Simulation summary

Task: estimate the DFT-r2SCAN result for Al3CeNi2 (P6/mmm).
Answer: longitudinal elastic wave velocity 6.13 km/s, transverse sound velocity 3.65 km/s and θ_Debye 476 K